Task: estimate the DFT (PBEsol) result for Na4Sn2Se3STe2 in P1.
Answer: bulk modulus 19 GPa

Task: estimate the GLLB-SC result for CaWO4 (calcium wolframate) in I41/a (+3% [001] uniaxial strain, lateral dimensions fixed).
Answer: calculated band gap 6.74 eV